Simulation summary

According to r2SCAN on r2SCAN+rVV10 geometries, V_N at a (21-30) 180° domain wall in wurtzite AlN (an IDB* with a kink every 2½ cells, whose step moves those kinks, charge +3, one defect per 82 Å² of wall) (remark: not checked against measurements; one structure has almost no gap; uncorrected for its images' field, which can attract the wall) has a binding energy to the wall (positive if they attract) of 0.506 eV and a size of its energy difference between the two domains of 0.000 eV. At the r2SCAN+rVV10 level, the etch step (*O)3Si(SH) + HF(g) → (*O)2SiF(SH) + *OH (HF breaking the Si-O back bond) on α-cristobalite SiO2(101) surface with 4.9 single silanols/nm² (1.63 nm² cell) (remark: not checked against measurements) shows an adsorption energy before reaction (negative if bound) of -0.59 eV, a reaction energy (from the separated reactants to the product) of 0.49 eV and a reaction energy (from the separated reactants to the product, at the best site found) of -0.44 eV. At the r2SCAN + T-matrix and Boltzmann transport level, Be on Al's site in alpha-Al2O3 (R-3c) (charge +3, Be relaxed off the site, no free-carrier scattering, averaged over directions) (remark: this method missed its lab check on dopants that give free carriers; the defect's scattering is probably a little low) shows a lattice thermal conductivity at 300 K (1e17 defects/cm³) of 39.5 W/(m K), a lattice thermal conductivity at 300 K (1e18 defects/cm³) of 39.3 W/(m K), a lattice thermal conductivity at 300 K (1e19 defects/cm³) of 37.9 W/(m K), a lattice thermal conductivity at 300 K (1e20 defects/cm³) of 29.1 W/(m K) and a lattice thermal conductivity at 300 K (1e21 defects/cm³) of 14.1 W/(m K). At the LC-ωPBE-D3(BJ)/SMD//B3LYP-D4 level, the aqueous-phase reaction with reactants H3PO4 + Ge(OH)3(OGeF2(OH)) and products P(O)(OH)2(OGeF2(OH)) + Ge(OH)4 (undissociated molecules at 1 mol/L in pure water, no explicit solvent) (remark: checked against only a few measurements) shows a Gibbs energy of reaction at 25 °C of 13.2 kJ/mol. At the RPBE on rescaled rev-vdW-DF2 geometries level, N at a subsurface interstitial site of the Al/Ni-terminated NiAl(110) surface (1.4 N atoms/nm², most stable site up to 2.15 Å deep) (remark: the same calculation in rev-vdW-DF2 missed its lab check on pure metals) shows an absorption energy (N taken from gaseous NH3 minus 3/2 H2, negative if exothermic) of 1.99 eV and an energy relative to N on the surface of 1.03 eV. According to PBEsol on HSE06 geometries, a sodium atom occupying a hafnium lattice site in monoclinic hafnium dioxide (charge -2, spin 1/2, about C1 symmetry, nucleus: Hf with 7 O at 2.05 to 2.23 Å, 3.16 Å from the atom with the most spin) (remark: this charge is never the stable one; the isotropic part lacks core polarization) has an isotropic ¹⁷⁷Hf hyperfine coupling a of -5.10 MHz and an axial ¹⁷⁷Hf hyperfine coupling b (A∥ = a + 2b) of -0.18 MHz. According to transition-state theory on HSE06-D3(BJ)//r2SCAN+rVV10, the reaction Si2H6(g) → Si2H5* + H* (dissociative adsorption) at two bonded surface atoms (bare Si and bare Si) on otherwise H-passivated Si(110) surface (1.25 nm² cell) (remark: r2SCAN+rVV10 missed its lab check on barriers) has a log10 of the rate constant of crossing the barrier in s⁻¹ (from the adsorbed state, 800 °C) of 10.9 and a log10 of the rate constant of crossing the barrier in s⁻¹ (from the adsorbed state, 1000 °C) of 11.1. According to r2SCAN+rVV10, the removal of one surface atom as Cu(g) on S adsorbed on clean Cu(110), coverage 5.6 nm⁻² (0.72 nm² cell) (remark: not checked against measurements; an upper bound) has a removal energy (at the easiest site found, with any ligands taken from the surface) of 4.33 eV. At the r2SCAN + spin-orbit coupling + Boltzmann transport with a constant mean free path level, B33 ZrNi (r2SCAN structure, axes a < c < b) (remark: not checked against measurements; the lattice has imaginary phonons at 295 K in one or more functionals) shows a transverse orbital magnetoresistance Δρ/ρ (averaged over three axes, with field times mean free path at 100 T nm) of 0.97 %, a transverse orbital magnetoresistance Δρ/ρ (averaged over three axes, with field times mean free path at 1000 T nm) of 30 %, a longitudinal orbital magnetoresistance Δρ/ρ (averaged over three axes, with field times mean free path at 100 T nm) of 0.52 % and a longitudinal orbital magnetoresistance Δρ/ρ (averaged over three axes, with field times mean free path at 1000 T nm) of 13 %. At the rev-vdW-DF2//r2SCAN+rVV10 level, the reaction O-H* + MoO2Cl2 → O-MoO2Cl* + HCl (first ligand exchange) on TiN(111), with a full layer of O in the places of the next N, and H on one O in three (0.93 nm² cell) (remark: r2SCAN+rVV10 missed its lab check on barriers; the path was followed in a higher electronic state) shows an activation barrier (from the adsorbed state) of 0.77 eV, a transition-state energy (relative to the separated reactants) of -0.19 eV, a reverse barrier (from an intermediate) of 0.50 eV and an overall barrier (largest rise from any state to a later one, desorption included) of 0.82 eV. According to HISS, interstitial nitrogen in 4H-carborundum (net spin 1 μB at charge 0 and 0 μB at charge -1, in a metastable form at charge -1) has a mass-weighted displacement ΔQ between the charge states (0/-1) of 2.13 amu^½ Å and a largest displacement of an atom between the charge states (0/-1) of 0.37 Å. According to ωB97X-D3(BJ), the homogeneous gas reaction WOCl4 + SiH2 → WO(SiH2Cl)Cl3 (bond insertion) has a W-Cl distance (broken bond, in the product) of 3.48 Å, a W-Cl Mayer bond order (broken bond, in the product) of 0.07, a W-Si distance (new bond in the product) of 2.55 Å, a W-Si Mayer bond order (new bond in the product) of 0.84, a Si-Cl distance (new bond in the product) of 2.06 Å and a Si-Cl Mayer bond order (new bond in the product) of 1.11. According to ωB97X-D3(BJ), the gas-phase association complex of CH3C(O)OH and cyclo-(NHSiH2NHSiH2) preceding formation of CH3C(O)OSiH2NHSiH2NH2 (singlet; second reactant: a molecular model of a silazane ring of two Si; surface modeled: silicon nitride) has a total Hirshfeld charge on the first reactant's atoms of -0.01 e. According to LC-ωPBE-D3(BJ)/SMD//B3LYP-D4 with no outer waters, the aqueous conversion of [ZrCl2(H2O)6]²⁺ (dodecahedral, singlet) to [ZrCl2(H2O)5]²⁺ (pentagonal bipyramidal, singlet) (balanced by liquid water) (remark: not checked against measurements) has a standard Gibbs energy change at 25 °C of -0.3 kJ/mol. At the r2SCAN+rVV10 level, the reaction N-H* + HfCp(OMe)3 → N-Hf(C5H5)(OMe)2* + MeOH (HfCp(OMe)3 = (cyclopentadienyl)trimethoxohafnium) at a full inhibitor layer of acetic acid (bound by AcOH + NH2* → C2H3O2* + NH3; 4.3 per nm²) on amorphous Si3N4 with 4.3 NH2 and 4.3 NH per nm² (1.16 nm² cell) (remark: one patch of a glass that a learned potential made; the slab has a lower form) shows a Bader charge of the reacting N atom at the transition state of -2.19 e, a Bader charge of the reacting H atom at the transition state of 0.60 e, a Bader charge of the reacting Hf atom at the transition state of 2.53 e and a Bader charge of the reacting O atom at the transition state of -1.22 e. At the r2SCAN+rVV10 level, (Y,Sc):ZrO2, tetragonal P42/nmc, 6.25% Y plus 6.25% Sc cation-site substitution with compensating vacancies on 3.12% of O sites (stress-free, one quasi-random Zr28Y2Sc2O62 cell) (remark: this method missed its lab check; a more distorted form of the stress-free polar phase is lower) shows an energy relative to the polar Pca21 phase of -23.3 meV per formula unit. According to LAK on r2SCAN geometries, a Zn atom (neighbours O at 1.84, 1.87 and 2.07 Å; nearest metal Zn at 2.81 Å; 2.16 Å from the defect) at an O vacancy (charge +1; the missing O was bonded to 1 Ga and 3 Zn; nearest metals Ga at 2.0 Å, Zn at 2.2 Å, Zn at 2.3 Å, Zn at 2.7 Å and Zn at 3.3 Å) in amorphous oxide of Ga and Zn in the atomic ratio 1:2 (remark: not checked against measurements; a learned potential made the glass; the isotropic part lacks core polarization; this form is never the stable one in HSE06) has an isotropic ⁶⁷Zn hyperfine coupling of -3.1 MHz, a principal ⁶⁷Zn hyperfine value (smallest in size) of 0.9 MHz, a principal ⁶⁷Zn hyperfine value (middle in size) of -3.4 MHz and a principal ⁶⁷Zn hyperfine value (largest in size) of -6.9 MHz. According to RPBE//r2SCAN+rVV10, the removal of one surface atom as ZnF2(g) on rearranged model of amorphous InGaZnO4 with OH termination in which fluorine replaces 6.9 OH groups per square nanometer (1.16 nm² cell) (remark: not checked against measurements; an upper bound; one patch of a glass that a learned potential made) has a removal energy (at the easiest site found, with any ligands taken from the surface) of 2.33 eV. At the r2SCAN+rVV10 level, O adsorbed on clean Al(111), coverage 4.8 nm⁻² (0.83 nm² cell) shows a mean Bader charge before the modification (surface Al bonded to 1 O of the added atoms) of 0.01 e, a mean Bader charge after the modification (surface Al bonded to 1 O of the added atoms) of 0.64 e, a mean length of the intact back bonds to Al before the modification (surface Al bonded to 1 O of the added atoms) of 2.833 Å and a mean length of the intact back bonds to Al after the modification (surface Al bonded to 1 O of the added atoms) of 2.828 Å. According to r2SCAN on r2SCAN+rVV10 geometries, a surface Ir atom (bonded to 9 Ir, and to C of the adsorbate; 0.1 Å above the adsorbate-free surface's top heavy atom; one of 2 alike) beside reacted RuCp2 (split into C10H8Ru (on Ir) and 2 × H (on Ir)) on clean Ir(111) surface (coverage 0.98 per nm²) (remark: other products may be lower) has a Bader charge of Ir (ground state) of 0.10 e and a Bader charge of Ir (with the core hole, counting its charge) of -0.08 e. At the r2SCAN+rVV10//PBE0-D3(BJ) level, the gas-phase reaction Al(C2H5)2F → Al(C2H5)(CH2)F + CH3 (remark: not checked against measurements) shows a reaction enthalpy at 298 K of 312.5 kJ/mol. At the r2SCAN+rVV10 level, an MFM capacitor at V = 0 (film: Pca21 Hf0.5Zr0.5O2 (001), both electrodes: Cu (111)) (8 cation planes thick, ordered alloy, fcc Cu strained to fit the film, abrupt single-domain model, polarization counted from cubic fluorite, at the interface that the polarization points away from) (remark: not checked against measurements) shows an areal density of contacts from the film's O to the electrode's Cu of 17.7 per nm², a shortest length of contacts from the film's O to the electrode's Cu of 1.96 Å, a mean length of contacts from the film's O to the electrode's Cu of 2.08 Å, an areal density of contacts from the film's Zr to the electrode's Cu of 13.9 per nm², a shortest length of contacts from the film's Zr to the electrode's Cu of 2.94 Å and a mean length of contacts from the film's Zr to the electrode's Cu of 3.35 Å. At the r2SCAN+rVV10 level, an iodine atom occupying a selenium lattice site in GeAsSe (Pnna) shows a Bader charge of the I atom (defect charge +1) of -0.18 e and a Bader charge of the I atom (defect charge -1) of -0.29 e. At the DD-PBE0 on HSE06 geometries level, O on N's site next to a vacancy of Ga in wurtzite GaN (P63mc) (charge -1, spin 1/2, about C1 symmetry, nucleus: Ga with 4 N at 1.95 to 1.96 Å, 3.49 Å from the atom with the most spin) shows a quadrupole coupling eQVzz/h of ⁶⁹Ga of 2.21 MHz and a net spin on the atom (in its Voronoi cell) of -0.001 electrons.